compound	method	relative total energy (C2/m phase taken as zero) [meV per atom]
rhombohedral double perovskite Ba2BiTaO6	SevenNet-l3i5 (machine-learned potential)	0.15